First-principles data

amorphous InGaZnO4 of low density (5.24 g/cm³), 10 O atoms (those within 4 Å of the defect) at an O vacancy (charge +2; the missing O was bonded to 2 In and 1 Ga; nearest metals In at 2.4 Å, Ga at 2.5 Å, In at 2.6 Å, Ga at 3.2 Å and In at 3.4 Å) | DFT (r2SCAN) (remark: not checked against measurements; a learned potential made the glass; without the cell's charged background, about 0.2 eV higher per unit of positive charge) | average defect-induced change in the initial-state O 1s binding energy of the same atoms: 0.58 eV